DFT results

Within r²SCAN, the chromium thorium nitride Cr<sub>2</sub>Th<sub>3</sub>N<sub>6</sub> (#139) is found to have a total magnetic moment per atom of 0.00 Bohr magnetons per atom.
Within r²SCAN, ordered Ba<sub>0.4</sub>Ca<sub>0.6</sub>O (#143) is found to have a total magnetic moment per atom of 0.00 Bohr magnetons per atom.
the hafnium manganese aluminum boride Hf<sub>4</sub>MnAlB<sub>4</sub> (#187) was studied in r²SCAN (remark: the magnetic order is undecided), where its total magnetic moment per atom equals 0.00 Bohr magnetons per atom.
Within r2SCAN+rVV10, the copper gallium rhodium sulfide CuGa<sub>2</sub>RhS<sub>5</sub> (#7) is found to have a total magnetic moment per atom of 0.00 Bohr magnetons per atom.
Cr<sub>2</sub>Cu<sub>5</sub>Ga<sub>3</sub> intermetallic (#11) was studied in r²SCAN, where its total magnetic moment per atom equals 0.00 Bohr magnetons per atom.
Within r²SCAN, Y<sub>2</sub>ReFe<sub>3</sub> intermetallic (#166) is found to have a total magnetic moment per atom of 0.00 Bohr magnetons per atom.
Within r²SCAN, the sodium manganese phosphide Na<sub>3</sub>Mn<sub>2</sub>P<sub>3</sub> (#166) is found to have a total magnetic moment per atom of 0.00 Bohr magnetons per atom.
Ti<sub>2</sub>CoNi intermetallic (#221) was studied in r²SCAN, where its total magnetic moment per atom equals 0.12 Bohr magnetons per atom.
TlFeO3 (thallium iron oxide) (R3m, #160) was studied in r²SCAN, where its total magnetic moment per atom equals 0.00 Bohr magnetons per atom.
c-Zr<sub>3</sub>N<sub>4</sub> (#220) was studied in r²SCAN, where its total magnetic moment per atom equals 0.00 Bohr magnetons per atom.
Within r2SCAN+U, Cu3Mg2AlO8 (P4332) is found to have a total magnetic moment per atom of 0.00 Bohr magnetons per atom.
B10 P10 Si1 (#109) was studied in r²SCAN, where its total magnetic moment per atom equals 0.00 Bohr magnetons per atom.
Within r2SCAN+rVV10, O6 Sb1 Sn2 (#188) is found to have a total magnetic moment per atom of 0.00 Bohr magnetons per atom.
Within r2SCAN+rVV10, Zr6O6N2Se2S (P-3m1) is found to have a total magnetic moment per atom of 0.00 Bohr magnetons per atom.
Within r2SCAN+U, the lithium iron vanadium oxide Li<sub>2</sub>FeVO<sub>4</sub> (#119) is found to have a total magnetic moment per atom of 0.00 Bohr magnetons per atom.
Within r²SCAN, the indium niobium oxide In<sub>2</sub>NbO<sub>3</sub> (#4) is found to have a total magnetic moment per atom of 0.00 Bohr magnetons per atom.